First-principles data

## kesterite-type CZTSe
MS0 results
calculated gap between filled and empty levels: 0.000 eV